crystal & symmetry & case & functional & remark & surface energy [J/m²] \\
\hline
MnPd3Al4 & P4/mmm & (110) surface, 6.3 Å film & DFT (r2SCAN) & doubtful & 1.41 \\